Computed values

r2SCAN+rVV10 gives a surface Si atom (bonded to 3 Si, and to F of the adsorbate; level with the adsorbate-free surface's top heavy atom) beside reacted NF3 (split into F2HN (with H from the slab, with no bond to the surface) and F (on Si)) on H–Si(110) (one Si–H bond per top-layer atom) (0.80 nm⁻² coverage) (remark: other products may be lower) a shortest bond length Si-Si of 2.34 Å, a longest bond length Si-Si of 2.35 Å and a bond length Si-F (to the adsorbate) of 1.64 Å.